Simulation summary

- diamond cubic silicon (Fd-3m, #227), Au-F pair (Au_{Si}–F_{i}), charge 0, spin 1, about Cs symmetry, nucleus: Si with 4 Si at 2.34 to 2.36 Å, 3.73 Å from the atom with the most spin, mean of 2 alike: HSE06 (remark: the ground state is unsure; the isotropic part lacks core polarization) ²⁹Si a_iso -16.8 MHz, axial component b of the ²⁹Si hyperfine tensor (A∥ = a + 2b) -2.50 MHz